First-principles data

formula; space group; case; method; cleavage energy E_cl [J/m2]
Hf3 Se8 Sn1; P-3m1, No. 164; two-dimensional crystal, 1 monolayer; r²SCAN+rVV10; 0.28
Ga1 In3 Se3 Te1; Cm, No. 8; two-dimensional crystal, 2L; PBE+D3(BJ); 0.31
Pb1 Se2 Zn1; R3m, No. 160; two-dimensional crystal, 4L; PET-MAD-S 1.6+D3(BJ) (machine-learned potential); 0.29
Ge1 Se8 Sn3; P2/m, No. 10; two-dimensional crystal, 1 monolayer; PBE+D3(BJ); 0.37